## CaMgGe in F-43m, -3% biaxial strain in the (111) plane
DFT-PBEsol results
volume: 24 Å³/atom

## CoPd₃Si₄ in No. 6, biaxial ε∥ = -1.2%, (001) plane
DFT-PBEsol results
volume: 14 Å³/atom